Simulation summary

a polycrystalline CsCl-type IrAl interconnect line with no liner, trench twice as deep as wide, 295 K, diffuse walls, grains as long as the conductor is wide by r2SCAN + a Boltzmann-Landauer line model (remark: not checked against measurements; some of the line model's inputs missed their lab checks; the functionals differ widely on the bulk resistivity; the grain boundaries' resistance may not be converged) => ρ (W = 8 nm trench) 133 μΩ cm, ρ (W = 10 nm trench) 107 μΩ cm, ρ (W = 15 nm trench) 73.4 μΩ cm, ρ (W = 20 nm trench) 56.3 μΩ cm, ρ (W = 50 nm trench) 24.9 μΩ cm